Computed values

compound  case  functional  remark  q = -1 formation energy (hydride-only data for q = -1) [eV]
H_int in a-InGaSnZnO, In:Ga:Sn:Zn = 2:1:1:2  average of 3 sites surrounded by 1 Ga, Fermi energy at the CBM, chemical potential from ½H2  hybrid DFT (HSE06)  a learned potential made the glass; not checked against measurements  1.41